clean Ir(111) surface, surface Ir atom (bonded to H and 9 Ir; level with the adsorbate-free surface's top heavy atom; one of 2 alike) beside reacted SiH2Cl2 (split into Cl2Si (on Ir) and 2 × H (on Ir)), 0.98 nm⁻² coverage | r2SCAN on r2SCAN+rVV10 geometries (remark: other products may be lower) | Bader charge on Ir in the ground state: -0.05 e | atoms-in-molecules (AIM) charge on Ir with the core vacancy present and its charge counted: -0.20 e